[WC] LiFe2ZnAs2 in P4mm, tetragonal, indium incorporated on the lithium sublattice, 1 in 4 (remark: doubtful: it includes the strain energy of another functional's geometry): ΔE_sub = 1.50 eV
[revPBE] Ga2TeSe, neutral missing tellurium atom (site 3 of 3) in a sheet, 36-atom cell (remark: doubtful): E_vac − E_CBM = 3.84 eV